Simulation summary

Ga$_2$Ge$_2$Se$_5$ (No. 164) was studied in rev-vdW-DF2, where its density of states within about 0.2 eV of the Fermi level equals 0.181 states/eV per atom.
Within PET-OMat-S (machine-learned potential), AsIn$_8$Sb$_7$ (No. 146) is found to have a volume of 32.2 Å³/atom.
AlAsS$_2$Se$_2$ (No. 81) (uniaxial strain ∥ [110]: +2%) was studied in PBE+D3(BJ), where its energy relative to the unstrained cell equals 0.238 meV/atom and its uniaxial stress, positive in tension equals 0.162 GPa.
Within PBEsol, AuO2 (Fd-3m) (remark: doubtful) is found to have a density of states within about 0.4 eV of the Fermi level of 0.953 states/eV per atom.
Ge5SiN8 (R-3m) (-2.4% uniaxial strain along [1-100]) was studied in r2SCAN, where its mean transverse strain equals 0.474 %.
Within r2SCAN, C$_5$Si$_4$Ti$_2$ (No. 166) (remark: doubtful: it includes the strain energy of another functional's geometry) is found to have a formation energy of -0.31 eV/atom.
Within PBE, ordered InAl₀.₅Ga₀.₅O₃ (Cm) (-0.75% (001) biaxial strain) is found to have an electron effective mass of 0.25 m_e.
Within PBE, HfO$_8$TiZr$_2$ (No. 6) (applied [010]–[100] shear of +2.4%) is found to have an energy relative to the unstrained cell of 0.144 meV/atom and a shear stress of 0.714 GPa.
Within PET-OMAD-S (machine-learned potential), Cd3HgZn2Te6 (Cm) is found to have a shear modulus (Hill average) of 15.35 GPa, a Young's modulus (Hill average) of 41.10 GPa, a Poisson's ratio (Hill average) of 0.339, a longitudinal speed of sound in a polycrystal of 3.193 km/s, a transverse speed of sound in a polycrystal of 1.577 km/s and an elastic Debye temperature of 165.7 K.
Within LAK, NdO$_3$Ru (No. 221) is found to have a density of states within about 0.2 eV of the Fermi level of 1.475 states/eV per atom, a spin polarisation near the Fermi level of 47.32 % and a largest spin moment on one atom of 3.180 μB.
Within RPBE, a sheet of P is found to have a lowest optical phonon at the zone centre (negative if imaginary) of 148.9 cm⁻¹.
SnPbGe2 (P-4m2) was studied in MACE-MPA-0 (machine-learned potential), where its shear modulus (Hill average) equals 14.79 GPa, its Young's modulus (Hill average) equals 39.09 GPa, its elastic constant C11 equals 60.85 GPa, its elastic constant C12 equals 19.19 GPa, its elastic constant C13 equals 29.75 GPa and its elastic constant C33 equals 48.79 GPa.
Within PBE, HfSSe (No. 186) is found to have a calculated smallest direct gap of 1.528 eV.
Within r2SCAN+SOC, MoN (No. 186) (8 GPa) is found to have a calculated band gap of 0.00 eV. Measurements on MoN (B1, Fm-3m) at ambient pressure find a band gap of 0 eV (a metal, no gap).
Within r2SCAN, rock-salt CHf (No. 225) (uniaxial strain ∥ [001]: -3%) (remark: without LO-TO splitting) is found to have a highest zone-center phonon of 516 cm-1.
Fe5SiC2 (Fmm2) was studied in PBE, where its lattice constant a equals 7.855 Å, its lattice constant b equals 7.867 Å and its lattice constant c equals 9.629 Å.